Computed values

Q: What does GGA-PBEsol give for neutral arsenic on the manganese site (AsMn) in tetragonal Mn₂BaAs₂O in P4/mmm (24-atom simulation cell, with respect to the elemental phases)?
A: The ΔEf is 1.9 eV.

Task: estimate the PET-OMat-S+D3(BJ) (machine-learned potential) result for triclinic C₁₄N₂H₆SeS in P1.
Answer: V/N 11 Å³ per atom